Computed values

Within r2SCAN+rVV10, the etch step (*O)2ZrF2 + H2O(g) → (*O)ZrF2(OH)···*OH (H2O adding across the Zr-O back bond; once the site has reacted with 1 HF; Zr in place of the reacting Si atom; the site also has a dative bond to *OH) on hydroxylated α-cristobalite SiO2(101) (4.9 OH/nm², single silanols) (1.63 nm² surface cell) is found to have a Zr-O distance at the transition state (a bond that the reaction forms) of 2.09 Å, a O-H distance at the transition state (a bond that the reaction forms) of 1.11 Å, a scissile O–H bond length in the transition structure of 1.35 Å and a transition-state imaginary frequency ν‡ (lower limit) of 447 cm^-1.